Calculated properties

r2SCAN gives In2O3 (Ia-3) with Ti on 1.56% of the In sites (4.8×10²⁰ cm⁻³) (periodic array of neutral dopants, site beside 6 O, at the undoped r2SCAN lattice, site symmetry 2) (remark: not checked against measurements; another form is close in energy, and other methods may prefer it) a mean nearest-neighbor distance of Ti of 2.022 Å, a shortest nearest-neighbor distance of Ti of 1.937 Å, a longest nearest-neighbor distance of Ti of 2.157 Å, a displacement of Ti from the lattice site of 0.03 Å, a mean nearest-neighbor distance of the replaced atom in the undoped host of 2.189 Å and a mean linear lattice strain if the cell were freed of -0.039 %.